Computed values

amorphous Si4O5N2, one Ne atom, at one cell's bottleneck, in a ring of 7 Si, 3 N and 4 O atoms, centred 2.2 Å from the nearest atom of the undisturbed glass, closest contact Ne to O 2.40 Å; transition-state theory on r2SCAN+rVV10 (remark: not checked against measurements; a learned potential made the glass; uncertain by an order of magnitude or more; a real film may be far more permeable); log10 P at 25 °C for that cell (dilute-gas permeability P in mol/(m·s·Pa)): -19.0; log10 P at 200 °C for that cell (dilute-gas permeability P in mol/(m·s·Pa)): -17.1; log10 P at 400 °C for that cell (dilute-gas permeability P in mol/(m·s·Pa)): -16.1; log10 P at 900 °C for that cell (dilute-gas permeability P in mol/(m·s·Pa)): -15.0
In-Zn-O in the amorphous phase (In:Zn at. ratio 1:5), O atom (bonded to 3 Zn; to 1 In and 3 Zn without the defect; 1.58 Å from the defect) at interstitial H (charge -1; as a hydroxyl; nearest metals Zn at 2.3 Å, Zn at 2.3 Å, In at 2.5 Å, Zn at 2.6 Å and Zn at 2.6 Å); LAK on r2SCAN geometries (remark: such values missed their lab check; a learned potential made the glass; it may ionize in a larger cell; metals trap two of the electrons, and in HSE06 such forms are almost never as stable as charge +1; includes a lasting rearrangement of the glass); ¹⁷O QCC (C_Q): 2.36 MHz
aqueous cleavage of the B-N bond of B(NH2)(OH)-NHB(NH2)2 (a cluster model of boron nitride) by HF2⁻, 3 further explicit waters, etchant at 1 mol/L, associative path; r2SCAN-D4/SMD//B3LYP-D4 (remark: this method missed its lab check; in ωB97M-V/SMD it lies below a neighboring minimum, so is no barrier from that side); ΔG(TS3, H transfer) vs. separated reactants at 25 °C: 23.0 kJ mol⁻¹
atomic H adsorbed on bare monoclinic ZrO2(-111), coverage 0.75 per nm²; r2SCAN+rVV10 (remark: a self-trapped state could be lower; the gap nearly closes, so it's sensitive to the cell and method); shortest bond from adsorbate H to surface O: 0.96 angstrom
gaseous ZnH(OSiMe3), name: hydrido(trimethylsiloxo)zinc; binary-encounter-Bethe (BEB) theory on Hartree-Fock orbitals with an ωB97M-V threshold (remark: not checked against measurements); total electron impact ionisation cross-section at 70 eV: 16.5 Å²; total electron impact ionisation cross-section at 100 eV: 16.2 Å²; total electron impact ionisation cross-section at 200 eV: 13.1 Å²; total electron impact ionisation cross-section at 500 eV: 7.97 Å²; total electron impact ionisation cross-section at 1000 eV: 4.94 Å²
zinc-blende Si₀.₅Ge₀.₅, Co_Si defect, an ordered alloy, net spin 2 μB at charge -1 and 3 μB at charge -2; r2SCAN meta-GGA (remark: this method missed its lab check); (-/2-) defect level above the top of the valence band: 0.58 eV; (-/2-) defect level below the bottom of the conduction band: 0.19 eV
SiMe3(NMe2) adsorbed on bare monoclinic HfO2(-111), coverage 0.76 per nm², intact; r2SCAN+rVV10; energy cost of deforming the surface to its adsorbed geometry: 0.22 eV; deformation energy of the adsorbate: 0.28 eV; adsorbate-surface interaction energy E_int at the adsorbed geometry: -1.92 eV; dispersion component of the adsorption energy from the nonlocal correlation functional: -0.58 eV
oxygen vacancy near the interface of (0001)-oriented Al₀.₂₅Ga₀.₇₅N with Al₂O₃, 1.1 Å into the amorphous Al2O3 from interface 2, the N face, (000-1), of Al0.25Ga0.75N against Al2O3, at a site bonded to 3 Al; r2SCAN meta-GGA (remark: one site in one model; shallow levels aren't counted; a nearby site is lower; a lower state of another sort isn't counted; the defect moves or rebonds away from this site; a lower structure may be missing); most stable defect charge state with the Fermi energy at the valence-band maximum of Al₀.₂₅Ga₀.₇₅N: 2 e; q(EF = E_CBM), Al₀.₂₅Ga₀.₇₅N: 0.00 e
Ga-Zn-O in the amorphous phase (Ga:Zn at. ratio 1:2), O atom (of those within 4 Å) whose 1s level changes most at an O vacancy (charge +2); LAK ΔSCF on r2SCAN geometries (remark: not checked against measurements; a learned potential made the glass; most sites include a lasting rearrangement of the glass); 1σ of the O 1s CLS (N = 7 sites): 0.43 eV
tetragonal rutile SnO₂, Hᵢ defect; r2SCAN with HSE06 band edges; most positive stable charge state: 1 e; lowest stable charge state q: 0.00 e
wurtzite GaN in P63mc, B on Ga's site, charge +1, spin 1/2, about C3v symmetry, nucleus: Ga with 4 N at 1.93 to 2.05 Å, 5.2 Å from the atom with the most spin, mean of 3 alike; HSE06 hybrid DFT (remark: the isotropic part lacks core polarization); isotropic hf interaction constant a of ⁶⁹Ga: -7.28 MHz; axial hyperfine coupling constant b of ⁶⁹Ga (with A∥ = a + 2b): 1.05 MHz
CH₂C(C)OH(ads) → CHC(C)OH(ads) + H(ads) on the Cu(111) surface; rev-vdW-DF2 (remark: not checked against measurements); reaction energy E_rxn, non-interacting separate adsorbates: 0.70 eV
α-cristobalite SiO2(101) with 4.9 single silanols per nm², O atom (in Cl3H3HfO4Ta; bonded to Ta and Hf; accepting an H bond from O) of the adsorbed product of the step Ta-O-H* + HfCl4 → Ta-O-HfCl3* + HCl (earlier: TaCl5 binds at O-H and loses Cl as HCl, then H2O replaces the grafted group's Cl with OH, releasing HCl (four times)), coverage 0.61 per nm²; PBEsol ΔSCF on r2SCAN+rVV10 geometries (remark: its lab check passed, but had no case like this; the product may have lower forms); binding energy Eb of the oxygen 1s level with respect to the vacuum level of the surface without adsorbates (calibrated to one measured line): 536.51 eV; ΔBE(O 1s) vs. the substrate peak: -1.43 eV
In adatom on a free-standing 1T-SnS₂ monolayer with a nearest-neighbour S divacancy across the layer, one vacancy in the top and one in the bottom face; r2SCAN+rVV10 (remark: this method missed its lab check); E_ads at the most favorable site, referenced to the isolated atom, positive for binding: 2.38 eV; ΔETS for atom permeation, referenced to the gas-phase atom: -0.85 eV; energy at the most stable site relative to bulk In: 0.26 eV; saddle-point energy for In permeation through the sheet, relative to bulk In: 1.80 eV; ΔE at the most stable site, relative to an adatom on the defect-free sheet: -0.11 eV; energy relative to an adatom on the pristine sheet at the transition state for passing through: 1.43 eV
ordered Hf₀.₅Zr₀.₅O₂ in Pc, (Va_O + Va_O) complex, an ordered alloy, in its lowest form at each charge; HSE06 hybrid DFT (remark: the supercell may bias an open shell's anisotropy; not checked against measurements); ∂E^f/∂ε_biax, (001) plane, tensile ε > 0, q = +1, EF = VBM: 52 meV/%; slope of defect formation energy vs. tensile strain, uniaxial stress along [100], charge +1, Fermi level at the valence band edge: -2 meV/%
encounter complex for gas-phase conversion of ScCl₃ and AlH(CH₃)₂ into ScHCl₂ and Al(CH₃)₂Cl by ligand exchange, singlet; PBE0-D3(BJ)//ωB97X-D3(BJ) (remark: not checked against measurements); enthalpy change from the free reactants at 298 K: -143.6 kJ mol⁻¹
gas-phase dissociative electron attachment e⁻ + AlCpH2 → AlH2 + Cp⁻; r2SCAN-D4//ωB97X-D3(BJ) (remark: not checked against measurements); thermochemical threshold Eth(0 K): 1.56 eV
a (110) superlattice of perovskite SrTiO3 and CaZrO3, 1 and 1 cation planes in turn, stress-free; DFT-LDA (remark: not checked against measurements); E − 0.5 E(perovskite SrTiO₃) − 0.5 E(perovskite CaZrO₃): 118.9 meV per formula unit
gaseous Hdmap, name: 1-dimethylamino-2-propanol; PBE0-D3(BJ)//ωB97X-D3(BJ); VIE: 8.55 eV; adiabatic ionization energy: 7.37 eV
Hf₀.₅Zr₀.₅O₂:Ga (Pca2₁, 6.25% cation-site substitution, 1.56% of O sites vacant for charge balance), stress-free, one quasi-random Hf15Zr15Ga2O63 cell; r2SCAN meta-GGA; average clamped static dielectric constant: 25.3; clamped static relative permittivity along a (long axis): 20.6; b-axis static k value at fixed strain: 26.4; polar-axis (c) static dielectric constant, strain-clamped: 28.9
interstitial Zn in amorphous Al₂O₃, charge +2, mean over cells; DD-PBE0 on r2SCAN geometries (remark: not checked against measurements; a learned potential made the glass; a lower path may be missing); energy barrier to migrate 10 Å from the most stable site: 2.65 eV
N_O in amorphous In-Ga-Zn-O (In:Ga:Zn = 5:1:3), at an O site originally bonded to In at 2.07 Å, Zn at 2.15 Å, In at 2.23 Å, In at 2.34 Å; r2SCAN meta-GGA (remark: a learned potential made the glass; not checked against measurements, and a related check on crystals missed; a single hole may be bound too weakly; one site in one model; may include the glass's own relaxation); (0/-) defect level below the bottom of the conduction band: -0.05 eV; (0/-) defect level above the top of the valence band: 1.23 eV
carbon-depositing step CH₂C(C)C* → CH₂CC* + C* on the (0001) face of ruthenium; harmonic transition-state theory on r2SCAN+rVV10//rev-vdW-DF2 (remark: the same calculation in rev-vdW-DF2 missed its lab check on barriers); decadic logarithm of the forward rate coefficient in s⁻¹ at 200 °C: 7.8; decadic logarithm of the forward rate coefficient in s⁻¹ at 300 °C: 8.8; decadic logarithm of the forward rate coefficient in s⁻¹ at 400 °C: 9.5; common logarithm of the rate constant of the back reaction in s⁻¹ per site, at 300 °C and unit coverages: 1.1
InGaZnO₄ (amorphous), Ga atom (bonded to 5 O at 1.89 to 2.13 Å), defect-free, quenched sample 5; r2SCAN meta-GGA (remark: such values missed their lab check; a learned potential made the glass); gallium-71 quadrupolar coupling C_Q: -19.6 MHz; quadrupolar asymmetry parameter ηQ: 0.31